First-principles data

According to DD-RSH-CAM, tetragonal AlTlAg$_{2}$S$_{4}$ in I-4, no. 82 has a calculated energy gap between occupied and unoccupied states of 1.708 eV.

According to PBEsol, tetragonal PtCoFe in I4mm, no. 107 has a total magnetic moment per atom of 1.6 Bohr magnetons per atom.

At the PBEsol level, the (11-20) surface of Ti2VC in P63/mmc (7.3 Å film) shows an electronic density of states near the Fermi level (within about 0.2 eV) of 0.827 states/eV per atom.

At the MACE-MPA-0 (machine-learned potential) level, PdB11Si4 in P1 (far pair) shows a pair interaction energy (negative = attractive) of -0.894 eV.